Q: What does PBEsol ΔSCF on r2SCAN+rVV10 geometries give for a P atom (bonded to 3 H, and to Hf of the surface) of intact adsorbed PH3 on fluorinated monoclinic HfO2(001), with 7.6 bridging F per nm² (coverage 0.95 per nm²) (remark: not checked against measurements; one of several forms of this termination; the surface is metastable, as it has a lower form)?
A: The XPS chemical shift of P 2p3/2 vs. P bonded to 3 H in PH₃(g) is 0.03 eV.

Q: What does RPBE ΔSCF on r2SCAN+rVV10 geometries give for a P atom (in C4H10O2P; bonded to 2 O and C, and to W of the surface) of reacted BuPO3H2 (split into C4H10O2P (on W) and OH (on W)) on adsorbate-free W(110) (areal coverage of 0.67 per square nanometer) (remark: not checked against measurements; other products may be lower)?
A: The core-level P 2p3/2 binding-energy shift (relative to P bonded to 3 O and C in gaseous BuPO3H2, after adding the adsorbate-free surface's work function) is -2.55 eV.

Q: What does PBEsol ΔSCF on r2SCAN+rVV10 geometries give for a P atom (bonded to 3 F, and to Cu of the surface) of intact adsorbed PF3 on adsorbate-free Cu(111) (areal coverage of 1.14 per square nanometer) (remark: not checked against measurements)?
A: The work-function-corrected P 2p3/2 binding energy shift vs. P with 3 bonded F neighbours in PF₃ vapour (Φ of the adsorbate-free surface added) is -2.96 eV.